DFT results

rev-vdW-DF2 run on α-cristobalite SiO2(101) with a single-silanol density of 4.9 nm⁻², band of the antisymmetric N-C stretch of CH2 bonded to C and N (mixed with the rock of CH3 bonded to C; rock of CH2 bonded to C and N; one mode per cell) at the reacting site after the step O-SiMe3* + SiH2(NEt2)2 → O-SiH2(NEt2)* + SiMe3(NEt2) (earlier: SiMe3(NMe2) binds at O-H and loses NMe2 as HNMe2), supercell cross-section 1.6 nm² (remark: the product may have lower forms) finished: mean length of the stretching bonds = 1.485 Å